| Crystal | Space group | Theory | Volume [A^3/atom] |
|---|---|---|---|
| tetragonal Cl$_{2}$F$_{2}$KNi | P4/mmm, tetragonal | r2SCAN-L | 18 |